formula; system; method; remark; initial-state zinc 1s core-electron binding energy minus its mean value in the film without defects [eV]; defect-induced initial-state shift in the Zn 1s binding energy of the same atom [eV]
amorphous InGaZnO4 cooled from the melt at 3 K/ps; "Zn atom (bonded to 4 O; 2.91 Å from the defect) at an O vacancy holding one H (charge +1; as H on metal; the missing O was bonded to 1 Ga and 3 Zn; nearest metals Ga at 1.8 Å, Zn at 1.9 Å, Zn at 2.9 Å, Zn at 3.1 Å and Ga at 3.3 Å)"; r2SCAN; "not checked against measurements; a learned potential made the glass; includes a lasting rearrangement of the glass; without the cell's charged background, about 0.2 eV higher per unit of positive charge; with the core hole its sign may differ"; 0.42; 0.23